DFT results

formula, symmetry, system, method, remark, γ_surf [J/m2]
InGeGaTe3, P3m1, "(11-20)-oriented surface, 8.4 Å film", PBEsol, -, 0.3
BaGaSbF, P4/nmm, "(100)-oriented surface, 9.6 Å film", optB88-vdW, doubtful: it includes the strain energy of another functional's geometry, 0.4
TiSiGe, Fdd2, "(010)-oriented surface, 10.8 Å film", LDA, doubtful: it includes the strain energy of another functional's geometry, 2.1
SrMgPd, Pnma, "(100)-oriented surface, 11.3 Å film", HSE06, doubtful: it includes the strain energy of another functional's geometry, 0.8
MoNiCu2, P4mm, "(110)-oriented surface, 7.3 Å film", HSE12s, doubtful: it includes the strain energy of another functional's geometry, 2.0
MgZrPtPd, F-43m, "(110)-oriented surface, 9.2 Å film", EAM (force field), -, 1.4
MnRh3Pt, P2_1/m, "(010)-oriented surface, 3.8 Å film", PET-OMat-S (machine-learned potential), not the ground state, 2.3
GdCoSi3, I4mm, "(100)-oriented surface, 4.0 Å film", PBEsol+SOC, -, 1.6
Ca5MgS6, C2/m, "(010)-oriented surface, 11.8 Å film", r2SCAN+D4, -, 1.1
Co2CuAl3, P4/mmm, "(110)-oriented surface, 10.0 Å film", MACE-MPA-0 (machine-learned potential), -, 1.7
CuFeSb, P4/nmm, "(100)-oriented surface, 3.8 Å film", PBEsol, -, 1.1
In2Al3P2As3, C2, "(100)-oriented surface, 13.6 Å film", r2SCAN, -, 1.1
Ca2Ag, I4/mmm, "(100) surface, 5.5 Å film", HISS, doubtful: it includes the strain energy of another functional's geometry, 0.7
SrAs, P-6m2, "(11-20)-oriented surface, 9.6 Å film", PBEsol, -, 0.8
Ti6CuTe2, P-62m, "(10-10)-oriented surface, 18.3 Å film", r2SCAN+SOC, doubtful: it includes the strain energy of another functional's geometry, 1.4
Ru4PdSi5, P4/mmm, "(110) surface, 6.2 Å film", HISS, doubtful: it includes the strain energy of another functional's geometry, 1.7